Simulation summary

formula & space group & system & theory & remark & result & experiment \\
\hline
Cd$_4$CuPd$_5$ & No. 123 & uniaxial strain ε = +4.5% along [110] & r2SCAN & - & average lateral strain -1.584 % & - \\
C$_6$H$_6$IP & No. 11 & -2.4% [010] uniaxial strain, lateral dimensions fixed & HSE06+D3 & - & calculated lowest direct band-gap energy E$_{dir}$ 3.877 eV & - \\
InAl$_5$Ag$_{12}$ & No. 189 & - & MACE-MPA-0 (machine-learned potential) & - & ΔE$_f$ -0.06 eV per atom & - \\
LaFeO$_3$ (lanthanum ferrite) & No. 74 & +1.6% (001) biaxial strain & r2SCAN & - & magnetization M 0.99 μB/atom & unstrained LaFeO3 (orthorhombic perovskite, Pnma): saturation moment per atom = 0.0088 μB (single crystal, in a saturating field, weak ferromagnetic moment of canted antiferromagnet, bulk) \\
B2Br3I3 & Pm & - & HSE06+D3 & - & average volume per atom 40.0 Å³ per atom & - \\
Al$_4$CoRh$_2$ & No. 123 & - & rev-vdW-DF2 & - & average volume per atom 14.2 Å³ per atom & - \\
CoNi6Cu5 & Immm & - & TM & doubtful: it includes the strain energy of another functional's geometry & ΔE$_f$ 0.05 eV per atom & - \\
Bi$_4$AuPd$_5$ & No. 71 & pressure: 4 GPa & PBEsol & - & average volume per atom 20.0 Å³ per atom & - \\
PdGeS$_2$Se & No. 12 & (010)-plane biaxial strain: +1.5%, cell clamped out of plane & r2SCAN+rVV10 & - & electron effective mass m* 0.43 m_0 & - \\
HgCdSeTe & Pmm2 & Pmm2 order with 67% unlike pairs & r2SCAN & - & average volume per atom 32.3 Å³ per atom & - \\
TlMoO$_4$ & No. 65 & - & BEEF-vdW & - & magnetization M 0.15 μB/atom & - \\
Co2NiCuAl4 & Pmm2 & - & LDA & - & DOS within ~0.2 eV of E$_F$ 0.392 states/eV per atom & - \\
Pb2NbO4 & I4/mmm & on the lattice of Ba2NbO4 & PBEsol & - & calculated bandgap 0.00 eV & - \\
Sc4Co2Cu & R-3m & - & r2SCAN+rVV10 & - & DOS within ~0.2 eV of E$_F$ 0.641 states/eV per atom & - \\
TiCoCu & P4/nmm & - & PBEsol+DMFT & - & largest long-lived d-shell local moment in the paramagnetic state 0.365 Bohr magnetons; maximum equal-time d-shell moment 1.618 Bohr magnetons; quasiparticle mass enhancement factor m*/m$_b$ 1.508 & - \\
ordered In₀.₇₅Ga₀.₁₂₅Al₀.₁₂₅N & P3m1, no. 156 & under biaxial strain of +1.2% in the (0001) plane & GFN1-xTB (tight binding) & - & average volume per atom 16.2 Å³ per atom & - \\